First-principles data

According to HISS, an N dangling bond (backed by three Ga) with S in place of the N near the interface of SiO2 on the polar faces of Al0.25Ga0.75N (1.1 Å into the Al0.25Ga0.75N from interface 2, the N face, (000-1), of Al0.25Ga0.75N against SiO2) (remark: one site in one model; not checked against measurements) has a passivation reaction energy (negative if exothermic) exchanging atoms with orthorhombic S8 and N2 molecules (Fermi level at mid-gap of Al0.25Ga0.75N) of -1.56 eV.